crystal, symmetry, case, method, remark, result, expt.
NbAlN2, P3m1, -, PET-OMAD-S (machine-learned potential), -, E_f -1.04 eV per atom, -
ScGa2BP4, "Pm, no. 6", at a pressure of 8 GPa, LDA, -, theoretical bandgap energy 0.31 eV, -
Lu2CoGa8, P4/mmm, -, PBE, -, cell length a 4.202 Å; unit cell dimension c 11.01 Å, "a = 4.178, c = 10.87 Å (Ho2CoGa8 type)"
SrC2N2Te2, "C2/c, no. 15", -, GLLB-SC, -, theoretical bandgap energy 3.71 eV, -
AuScF4, "R-3m, no. 166", -, PBE, doubtful, direction-averaged hole mass m_h (harmonic mean) 4.591 m_0, -
scandium orthoaluminate (ScAlO3), "R32, no. 155", -, PBEsol, -, theoretical density 3.955 g/cc; average nearest-neighbour interatomic distance 1.936 Å; cell length a 5.046 Å; unit cell dimension c 27.40 Å; mean bond length between the Sc site and its 6 nearest neighbours 2.098 Å, "ScAlO3 (perovskite, Pnma): density = 4.28 g/cm³"
ordered Sn0.25Si0.75, "P3m1, no. 156", at the lattice parameters of GeSi3, r2SCAN, -, density of electronic states g(E) within roughly 0.2 eV on either side of the Fermi level 0.073 states/eV per atom, -
RuCu4Al10, "R-3m, no. 166", -, AM05, -, density of electronic states g(E) within roughly 0.4 eV on either side of the Fermi level 0.340 states/eV per atom, -
α-BiBO, -, +2.25% equibiaxial strain in (100), PBEsol, -, effective mass of electrons 0.97 m_0, -
Ta5MoC6, "C2/m, no. 12", -, SevenNet-0 (machine-learned potential), -, cell volume per atom 11.1 Å³ per atom, -
RuO2, P42/mnm, -, PET-OMat-S (machine-learned potential), -, polycrystalline shear modulus in the Voigt-Reuss-Hill approximation 108.1 GPa; VRH Young's modulus 284.6 GPa; elastic modulus C11 304.6 GPa; elastic modulus C12 226.6 GPa; elastic modulus C13 189.4 GPa; elastic modulus C33 552.5 GPa, -
TaMoN2, Imm2, -, AM05, -, theoretical bandgap energy 0.00 eV, -
Fe3Co2Ni, P-3m1, -, PBE, -, density of electronic states g(E) within roughly 0.2 eV on either side of the Fermi level 1.213 states/eV per atom; spin polarization near E_F -76.23 %; maximum spin magnetic moment on a single atom 2.825 Bohr magnetons, -
CdHgSeTe, "P3m1, no. 156", -3% equibiaxial strain in (0001), r2SCAN, -, cell length a 4.370 Å; unit cell dimension c 7.546 Å; theoretical density 6.915 g/cc; average nearest-neighbour interatomic distance 2.685 Å; shortest Hg–neighbor distance in the first coordination shell 2.691 Å; longest Hg–neighbour distance in the first coordination sphere 2.813 Å, -
NbWS2Se2, "P3m1, no. 156", "biaxially strained by -2.4% in the (0001) plane, cell otherwise fixed", LDA, -, density of electronic states g(E) within roughly 0.2 eV on either side of the Fermi level 0.463 states/eV per atom; strain energy 18.91 meV per atom; mean in-plane stress (negative in compression) -6.669 GPa, -
SnSi11, "Cm, no. 8", -, PBE, -, direction-averaged hole mass m_h (harmonic mean) 0.213 m_0, -
HfZrNbN3, "Imm2, no. 44", -, r2SCAN, -, density of electronic states g(E) within roughly 0.2 eV on either side of the Fermi level 0.312 states/eV per atom, -
TiSiO4, Pmmm, at 5 GPa, r2SCAN, -, theoretical bandgap energy 1.64 eV, -
ordered AlP0.25As0.75, "I-42m, no. 121", -, GFN1-xTB (tight binding), -, bulk modulus B_0 68 GPa, -
ordered SnS0.2Se0.8, "R-3m, no. 166", -1% equibiaxial strain in (0001), PBEsol, -, cell volume per atom 25.5 Å³ per atom, -
K3Cl2Br, "I4/mmm, no. 139", -, PBEsol, -, theoretical density 2.317 g/cc; average nearest-neighbour interatomic distance 3.126 Å; cell length a 4.495 Å; unit cell dimension c 19.02 Å; mean bond length between the K site and its 6 nearest neighbours 3.176 Å, -
KCuBrI, "R3m, no. 160", at a pressure of 1.5 GPa, PBE, -, cell length a 4.342 Å; unit cell dimension c 21.65 Å; theoretical density 4.362 g/cc; average nearest-neighbour interatomic distance 2.877 Å; mean bond length between the Cu site and its 6 nearest neighbours 2.930 Å, -
Ba2NbZrO6, "P4/mmm, no. 123", -1.5% equibiaxial strain in (100), PBEsol, doubtful, strain energy 8.001 meV per atom, -
CsSnBrI2 perovskite, "P4/mmm, no. 123", +1.5% equibiaxial strain in (001), rev-vdW-DF2, -, cell volume per atom 47.6 Å³ per atom, -